1. Cu<sub>2</sub>WS<sub>2</sub>Se<sub>2</sub> (Fmm2), pressure: 2 GPa: r²SCAN+rVV10 calculated bandgap energy 1.11 eV